r²SCAN with HSE06 band edges predicts that Al on Cd's site in zinc-blende CdS in F-43m (with the pure elements as reservoirs) (remark: not checked against measurements) has a defect formation energy at mid-gap of -1.56 eV and an energetically most favorable charge state, Fermi level halfway between VBM and CBM of 1 e.

harmonic transition-state theory on RPBE//rev-vdW-DF2 gives the reaction Ru(C2H4)Cl(CO)3* → RuCl(CO)3* + C2H4* on Ru(0001) (remark: a ligand is bound by another atom than usual; only an estimate, as no saddle converged) a 200 °C forward rate constant, log10(k/s⁻¹) of 7.9, a 300 °C forward rate constant, log10(k/s⁻¹) of 9.1 and a 400 °C forward rate constant, log10(k/s⁻¹) of 9.9.

transition-state theory on r²SCAN+rVV10 predicts that the reaction Si-H* + PH2(tBu) → Si-PH2* + isobutane (PH2(tBu) = (tert-butyl)phosphine) on H/Si(110) (1 H on each first-layer Si) (cell footprint 1.25 nm², gas pressure set to 10 Pa) (remark: this method missed its lab check on sticking probabilities; from a constrained structure, not a true saddle; with estimated vibrations) has a log10(net TOF / s⁻¹) at 150 °C, without competing reactions of -39.1, a log10(net TOF / s⁻¹) at 250 °C, without competing reactions of -31.6, a log10(net TOF / s⁻¹) at 350 °C, without competing reactions of -26.5 and a log10(net TOF / s⁻¹) at 450 °C, without competing reactions of -22.8.

HSE06 on r²SCAN geometries gives a Zn atom (bonded to 4 O; 2.98 Å from the defect) at an O vacancy holding one H (charge +1; as H on metal; the missing O was bonded to 1 In and 2 Zn; nearest metals Zn at 1.9 Å, In at 2.1 Å, Zn at 2.4 Å, Zn at 3.0 Å and Zn at 3.0 Å) in amorphous In-Ga-Zn oxide (In:Ga:Zn = 1:3:6) (remark: such values missed their lab check; a learned potential made the glass) a ⁶⁷Zn quadrupolar coupling constant C_Q of -17.4 MHz.

r2SCAN meta-GGA gives a Zn atom (bonded to 4 O; 3.48 Å from the defect) at interstitial H (charge -1; as H on metal; nearest metals In at 1.8 Å, Ga at 1.9 Å, Zn at 3.3 Å, In at 3.4 Å and In at 3.4 Å) in a-InGaZnO (In:Ga:Zn = 2:2:1) (remark: not checked against measurements; a learned potential made the glass; usually not the lowest form at this charge; includes a lasting rearrangement of the glass; without the cell's charged background, about 0.2 eV higher per unit of positive charge; with the core hole its sign may differ) an initial-state chemical shift of the Zn 1s binding energy from its mean in the defect-free film of -0.55 eV and an initial-state contribution to the Zn 1s binding energy shift, referenced to the same atom with no defect present of 0.02 eV.

RPBE on rescaled r²SCAN geometries predicts that the substitutional Mo-F pair (both on Cu sites) in copper (Cu) in No. 225 (supercell with 108 lattice sites) (remark: the same calculation in r2SCAN missed its lab check on indium's pairs in Cu and Ag) has a binding energy of the lowest-energy configuration found (positive = attractive) of 0.197 eV.

detailed balance with unit sticking on rev-vdW-DF2 gives SiHF3 on Mo(321) (remark: this method missed its lab check on binding energies; some starts fell apart, so it may be short-lived) a log10(k_des/s⁻¹) at 200 °C of 12.1, a log10(k_des/s⁻¹) at 300 °C of 12.6 and a log10(k_des/s⁻¹) at 400 °C of 12.9.

r²SCAN + transition-state theory predicts that amorphous indium gallium zinc oxide (In:Ga:Zn = 5:1:3 in atomic ratio) with interstitial hydrogen (S6 (168-atom structural model)) (remark: a learned potential made the glass; the activation energy is too high, to judge by measurements) has a log10 of the defect diffusion coefficient in cm²/s for charge state +1 at 100 °C of -18.3, a log10 of the defect diffusion coefficient in cm²/s for charge state +1 at 200 °C of -14.7, a log10 of the defect diffusion coefficient in cm²/s for charge state +1 at 300 °C of -12.3 and a log10 of the defect diffusion coefficient in cm²/s for charge state +1 at 400 °C of -10.7.